With r2SCAN molecular dynamics, we obtain for one impact of a neutral 25 eV Ar atom on α-cristobalite SiO$_{2}$(101) bearing 4.9 single silanols per nm² plus 2.5 added HCl per nm² (incident along the normal, on a line that passes 1.64 Å from O 0.3 Å below the top and 1.97 Å from H at the top, slab at 0 K, depths below the host's highest atom, negative above it) (remark: the total energy wasn't well conserved; one trajectory, not a mean) a kinetic energy of the slab (at 1.2 fs) of 0.00 eV, a kinetic energy of the slab (at 7.1 fs) of 0.00 eV, a kinetic energy of the slab (at 13 fs) of 0.00 eV, a kinetic energy of the slab (at 18.9 fs) of 0.01 eV, a kinetic energy of the slab (at 24.9 fs) of 0.02 eV and a kinetic energy of the slab (at 30.8 fs) of 0.26 eV.